Simulation summary

| Crystal | Space group | Method | Crystallographic density Dx [g/cc] | E_hull (compound itself excluded from the hull) [meV atom⁻¹] |
|---|---|---|---|---|
| Bi4Se3S3 | Pmc21 | r²SCAN+D4 | 7.24 | 12 |